{"formula": "monoclinic AgBS₃", "sg": "P2₁/c", "xc": "r2SCAN", "volume [Å³ per atom]": 19.7}
{"formula": "rhombohedral Cs₂O₉Os₂", "sg": "R-3m", "xc": "r2SCAN", "total magnetic moment per atom [μB/atom]": 0.00}
{"formula": "rhombohedral Cu₃ISe₃Ti", "sg": "R3m", "xc": "PBE", "total magnetic moment per atom [μB/atom]": 0.00}
{"formula": "hexagonal AuScSi", "sg": "P-62m", "xc": "r2SCAN", "formation energy from the elements [eV/atom]": -0.80}
{"formula": "Te2BrCl", "sg": "C2/m", "xc": "r2SCAN+D4", "formation energy from the elements [eV/atom]": -0.36}
{"formula": "Rb2NaInBr6", "sg": "Fm-3m", "xc": "r2SCAN+rVV10", "total magnetic moment per atom [μB/atom]": 0.00}
{"formula": "tetragonal RhSi₃Y", "sg": "I4mm", "xc": "r2SCAN", "K0 [GPa]": 130}
{"formula": "rhombohedral Ba₈Cs₂Te₉", "sg": "R-3m", "xc": "r2SCAN+rVV10", "total magnetic moment per atom [μB/atom]": 0.00}
{"formula": "cubic GaPd₂Zr", "sg": "Fm-3m", "xc": "r2SCAN", "total magnetic moment per atom [μB/atom]": 0.00}
{"formula": "tetragonal CrO₆P₂", "sg": "I4₁22", "xc": "PBE", "volume [Å³ per atom]": 29.2}
{"formula": "cubic ordered Ba₀.₂₅Ca₀.₇₅O", "sg": "Pm-3m", "xc": "r2SCAN", "volume [Å³ per atom]": 16.1}
{"formula": "orthorhombic aluminum oxyfluoride", "sg": "Pnma", "xc": "HSE06", "calculated Eg^dir [eV]": 6.05, "crystallographic density Dx [g/cm3]": 3.35, "decomposition energy (negative if stable) [meV atom⁻¹]": 261}
{"formula": "tetragonal BaKNb₂O₆", "sg": "P4/mmm", "xc": "r2SCAN", "crystallographic density Dx [g/cm3]": 5.73, "decomposition energy (negative if stable) [meV atom⁻¹]": -3, "cohesive energy Ec [eV/atom]": 6.26, "density of states at the Fermi energy [per eV per atom]": 0.19}
{"formula": "orthorhombic AsCs₂O₆V", "sg": "Pmc2₁", "xc": "r2SCAN", "crystallographic density Dx [g/cm3]": 4.17, "decomposition energy (negative if stable) [meV atom⁻¹]": -11, "cohesive energy Ec [eV/atom]": 4.71}
{"formula": "Ag2CdSe2", "sg": "P-3m1", "xc": "r2SCAN+rVV10", "volume [Å³ per atom]": 21.7}
{"formula": "tetragonal magnesium dichromate", "sg": "I4₁", "xc": "PBE", "formation energy from the elements [eV/atom]": -1.91}